DFT results

Q: What does LAK on r²SCAN geometries give for an O atom (bonded to 3 In; 2.93 Å from the defect) at interstitial H (charge +1; as a hydroxyl; nearest metals Ga at 2.3 Å, In at 2.4 Å, In at 2.6 Å, Ga at 2.7 Å and In at 2.9 Å) in indium gallium oxide (amorphous, 1 In per 2 Ga) (remark: such values missed their lab check; a learned potential made the glass)?
A: The quadrupole coupling C_Q of ¹⁷O is 2.80 MHz.